DFT results

r²SCAN predicts that a Zn atom (neighbours O at 2.01, 2.03, 2.06 and 2.09 Å; H at 1.90 Å; nearest metal Zn at 2.86 Å; 1.9 Å from the defect) at an O vacancy holding one H (charge +1; as H on metal; the missing O was bonded to 1 In, 2 Ga and 1 Zn; nearest metals Zn at 2.0 Å, Ga at 2.2 Å, In at 2.3 Å, Zn at 3.3 Å and Ga at 3.4 Å) in glassy InGaZnO4 (remark: such values missed their lab check; a learned potential made the glass; includes a lasting rearrangement of the glass) has a nuclear quadrupole coupling constant C_Q of ⁶⁷Zn of 13.1 MHz and a ηQ of 0.68.
HSE06 on r²SCAN geometries gives a Zn atom (bonded to 5 O at 1.90 to 2.19 Å) in a-InGaZnO (In:Ga:Zn = 1:1:2) (sample 4, generated by quenching, no defect introduced) (remark: such values missed their lab check; a learned potential made the glass) a nuclear quadrupole coupling constant C_Q of ⁶⁷Zn of -24.2 MHz.